First-principles data

crystal & symmetry & theory & d$_{min}$(Li–any atom) [angstrom] \\
\hline
LiSbS$_2$ & C2/c & DFT-PBEsol & 2.668 \\